Simulation summary

WMo2CrN4 [P3m1], Sn-on-Cr substitution (site 1 of 2), x_Sn = 25% by DFT (PBEsol) (remark: doubtful) → net μ_spin per cell 2.344 Bohr magnetons, highest spin moment of any atom 1.910 Bohr magnetons
Al2Te3 [I41md] by DFT (r2SCAN) → mean atomic volume 35.9 A^3/atom
In4GaAlSb6 [P3m1], Sn-on-In substitution (site 2 of 4), x_Sn = 25% by SCAN+rVV10 → calculated occupied-unoccupied gap 0.000 eV
ilmenite NiTiO3 [R-3], Mn-on-Ti substitution, x_Mn = 12.5% by HISS (remark: not the ground state) → calculated largest gap near E_F 4.167 eV, calculated occupied-unoccupied gap 4.167 eV, net μ_spin per cell 19 Bohr magnetons, highest spin moment of any atom 2.834 Bohr magnetons
Sc4InGeC2 [P-6m2], neutral In-on-Sc antisite defect (site 1 of 2), 32-atom supercell, elemental reference states by optB88-vdW (remark: doubtful: it includes the strain energy of another functional's geometry) → E_f 2.77 eV
IrAl2O6 [P42/mnm], Hg substituting for Al, 1 in 8 by DFT-LDA → density of states within about 0.4 eV of the Fermi energy 0.434 states/eV per atom
Hf3S3Se2Te [P3m1], As-on-Te substitution, on 1 of 4 sublattice sites by rVV10 (remark: doubtful) → substitutional energy 0.84 eV
PdNb2Se6 [C2/m], neutral Pd-on-Se antisite defect (site 1 of 3), calculated in a cell of 45 atoms by r2SCAN+D3(BJ) → density of states within about 0.4 eV of the Fermi energy 0.212 states/eV per atom
Pd6S [P-31c], Ni substituting for Pd, 1 in 36 by DFT (PBEsol) → substitutional energy 0.29 eV
AgAlSe2 [P3m1], Ge-on-Al substitution, x_Ge = 25% by DFT-LDA → calculated occupied-unoccupied gap 0.000 eV
Sc6O5 [C2/m] by mTASK → density of states within about 0.4 eV of the Fermi energy 0.457 states/eV per atom
RuNbO4 [I41md] by DFT (PBEsol) (remark: doubtful; without LO-TO splitting) → top zone-centre optical mode 804 cm⁻¹